DFT results

Pb$_{3}$SeTe$_{2}$ (P$\bar{3}$m1) | PET-OMat-S (machine-learned potential) | volume: 33.5 Å³ per atom
Ge$_{4}$Si$_{3}$ (R3m), biaxially strained by -2.4% in the (0001) plane | Tersoff (force field) | volume: 20.7 Å³ per atom
ordered Ge$_{0.5}$Sn$_{0.5}$O$_{2}$ (Cmmm) | rigid-ion Morse (force field) | volume: 10.6 Å³ per atom
Zr4CrN5 (I4/m) | GGA-PBEsol | volume: 11.3 Å³ per atom